DFT results

volume diffusion of O in BCC W by GGA-PBEsol (remark: the same calculation in r2SCAN missed its lab check) -> migration barrier of interstitial O 0.20 eV
O diffusion along the coincidence interface of Cu(111) with O-terminated α-quartz SiO2(0001), 4:1 surface unit cells, twist angle 0°, in-plane strain in SiO2 of 2.8% and 2.8% by r²SCAN (remark: this method missed its lab check; an idealized interface) -> diffusion barrier of interstitial O along [-101] 1.04 eV